First-principles data

Formula & Case & Method & Remark & Isotropic hyperfine constant a_iso for C-13 on the atom carrying the most spin, charge state 0 [MHz] \\
\hline
regular C-C bond with an additional Cl near the polar 4H-SiC/SiO2 interface (model 4) & at a depth of 1.1 Å in 4H-SiC, measured from interface 1 between its Si face (0001) and SiO2 & HSE & one site in one model; the passivant doesn't stay bonded at the defect; the defect moves or rebonds away from this site; this method missed its lab check & 116.0 \\